Computed values

Compound  Space group  Method  Result
Mg$_2$PBr  R$\bar{3}$m, #166  r²SCAN shifted to the HSE06 gap  static refractive index n(0) 2.41; ε$_∞$ 5.79; 589 nm refractive index 2.58; Δn(λ → ∞) 0.059; birefringence value (Δn) at λ = 589 nm 0.097; direct absorption onset at α = 1 μm⁻¹ 2.73 eV
AlRh$_2$Y  Fm$\bar{3}$m, #225  DFT-r2SCAN  formation energy from the elements -0.92 eV per atom